Simulation summary

We ran RPBE on grain-boundary diffusion of Co along the Σ11 (332)[1-10] symmetric tilt boundary of fcc Cu (remark: the same calculation in r2SCAN missed its lab check) and found that its energy of the substitutional Co above the most stable state of Co there is 0.00 eV, its energy of the pair of substitutional Co and a vacancy on Cu sites above the most stable state of Co there is 0.52 eV and its energy of the Co interstitial or interstitialcy above the most stable state of Co there is 0.76 eV.